DFT results

Formula & Symmetry & Theory & Cell length a [Å] & b-axis length [Å] & Unit-cell edge length c [Å] & Density ρ [g/cm^3] & Average nearest-neighbour interatomic distance [Å] & Shortest center-to-vertex distance in the N coordination polyhedron [Å] \\
\hline
Ta2NbN3 & Imm2, No. 44 & PBEsol & 2.929 & 17.21 & 5.072 & 12.91 & 2.213 & 2.207 \\